crystal; case; theory; DOS near E_F (about ±0.2 eV) [states/eV per atom]
CoNiGeSi3; (11-20) slab, ~8 Å thick; DFT-LDA; 0.448